DFT results

Formula	Space group	System	Method	Remark	Result
amorphous InGaZnO₄ (a-InGaZnO₄)	-	O atom (neighbours Ga at 1.93 Å (which has 4 O), Zn at 1.96 Å (3 O), In at 2.13 Å (5 O), In at 2.48 Å (5 O); 2.03 Å from the defect) at an O vacancy (charge +2; the missing O was bonded to 2 In and 1 Zn; nearest metals In at 1.9 Å, In at 2.3 Å, Zn at 2.4 Å, Ga at 3.4 Å and Ga at 3.5 Å)	HSE06 ΔSCF on r²SCAN geometries	not checked against measurements; a learned potential made the glass; includes a lasting rearrangement of the glass; without the cell's charged background, about 0.2 eV higher per unit of positive charge	core-level O 1s binding-energy shift (relative to its element's mean in the defect-free film) 0.79 eV
quartz (SiO₂)	P3₂21	substitutional C impurity at the Si site complexed with interstitial H, charge +1, atom: O with 1 H at 0.97 Å and 1 Si at 1.63 Å, 1.0 Å from the defect	r²SCAN ΔSCF	such values missed their lab check	core-level O 1s binding-energy shift (relative to the perfect crystal) 1.01 eV; initial-state part of the O 1s shift (relative to the perfect crystal) 0.78 eV; final-state (screening) part of the O 1s shift (relative to the perfect crystal) 0.23 eV